amorphous In-Ga-Zn oxide (In:Ga:Zn = 2:3:1), Zn atom (bonded to 4 O; 2.12 Å from the defect) at an O vacancy (charge +2; the missing O was bonded to 2 In, 1 Ga and 1 Zn; nearest metals Ga at 1.7 Å, Zn at 2.1 Å, In at 2.4 Å, In at 2.5 Å and In at 3.5 Å) by DFT-r2SCAN (remark: such values missed their lab check; a learned potential made the glass; includes a lasting rearrangement of the glass) => ⁶⁷Zn C_Q 22.2 MHz, EFG asymmetry parameter η 0.69
aqueous cleavage of the Al-N bond of Al(OH)2(H2O)-NHAl(OH)2(H2O) (a cluster model of AlN) by NH2OH (by its O), 3 additional explicit waters, etchant concentration 1 mol/L, via initial coordination of the entering group to the metal by PBE0-D3(BJ)/SMD//B3LYP-D4 (remark: this method missed its lab check; the change with temperature is unreliable; the metal has fewer neighbors than in many solids, so may react far more easily than its film; the metal may hold too few waters; ωB97M-V's barriers on metals are below measured ones; forms with a further bridge, which can be much lower, were left out) => log₁₀(k_TST/s⁻¹) per bond (80 °C, [etchant] = 1 M) 3.6